Calculated properties

ZnBeO2 (I-42d) by HSE → complexity factor of the electrons in HSE06 1, electron mass in HSE06, in the lightest direction 0.39 mₑ, electron mass in HSE06, in the heaviest direction 0.42 mₑ, least vertical distance from the electrons' band to the next, near its edge, in HSE06 2.76 eV, assured complexity factor of the electrons in HSE06 1, assured density-of-states mass of the electrons in HSE06 0.39 mₑ
KNbO2(SeO4)·H2O (P21/c) by Slack's formula on r2SCAN's elastic constants → lattice thermal conductivity at 300 K by Slack's formula 0.6 W/(m K)